crystal & symmetry & theory & density of states at the Fermi level [per eV per atom] \\
\hline
Ba2CaSr2 & Immm & DFT (r2SCAN) & 0.48 \\
Mg5Rb2Tl3 & I4/mmm & DFT (r2SCAN) & 0.51 \\
Al2SrZn2 & I4/mmm & DFT (r2SCAN) & 0.34 \\
Y2Ru3Pt & R-3m & DFT (r2SCAN) & 0.52 \\
Y3Mg3RhCuAl & P-6 & DFT (r2SCAN) & 0.84 \\
PtRhSe4 & P2/m & r2SCAN+rVV10 & 0.25 \\
Yb2IrGe2 & C2/m & DFT (r2SCAN) & 1.63 \\
BiInMg2 & P2_1/m & r2SCAN+rVV10 & 0.28 \\